Simulation summary

Formula, Symmetry, Functional, Result
Rb2K2OBr2, "I4/mmm, tetragonal", DFT (LDA), shear modulus (Hill average) 9.52 GPa; Young's modulus (Hill average) 24.98 GPa; elastic constant C11 49.71 GPa; elastic constant C12 10.52 GPa; elastic constant C13 9.11 GPa
Ba4Ga6Al8SiGe, "I-42m, tetragonal", MACE-MPA-0 (machine-learned potential), shear modulus (Hill average) 27.30 GPa; Young's modulus (Hill average) 69.72 GPa; highest zone-centre vibration of the computed cell 272.4 cm⁻¹; energy of mixing from Ba2Ga3Al4Ge and Ba2Ga3Al4Si in the P-4m2 structure -0.836 meV/atom; Poisson's ratio (Hill average) 0.277; longitudinal speed of sound in a polycrystal 4.378 km/s